Calculated properties

crystal	space group	case	method	remark	result	measured
CuIn2SnO6	P-6m2	-1% biaxial strain in the (0001) plane	DFT (PBEsol)	-	average volume per atom 12.4 A^3/atom	-
alpha-CsCl	Pm-3m	+0.5% biaxial strain in the (001) plane	PBEsol+SOC	-	calculated lowest direct bandgap 4.707 eV	unstrained CsCl (CsCl type, Pm-3m): band gap = 8.3 eV (mostly low-temperature values)
InAlSb2	P3m1	+1.5% uniaxial strain along [11-20], other dimensions held	r2SCAN meta-GGA	-	strain-induced change in total energy 1.941 meV atom⁻¹; axial stress under uniaxial loading (tensile positive) 1.264 GPa	-
Li₂NbBiO₆	R3̄	-3% biaxial strain parallel to (112̄0), zero out-of-plane strain	DFT (PBEsol)	without LO-TO splitting	highest Γ-point phonon frequency 799 cm^-1	-
tetrataenite (NiFe)	-	Cmmm symmetry prior to relaxation	DFT-LDA	-	DOS within ~0.2 eV of EF 0.608 states/eV per atom; spin polarization P close to the Fermi level -44.84 %; maximum local spin moment 2.689 μB	Fe0.5Ni0.5 (alloy, Fm-3m): ordered moment = 2.6 μB (for Fe, neutron diffraction and magnetometry)
Sn₂CGe	P6₃mc	-	MACE-MPA-0 (machine-learned potential)	-	average volume per atom 22.2 A^3/atom	-
Ba2PbSn3O9	P4/mmm	-	DFT (PBE)	-	calculated lowest direct bandgap 1.254 eV	-
Zn₈S₅Se₃	P3m1	-	DFT (PBEsol)	-	calculated electronic band gap 1.42 eV	-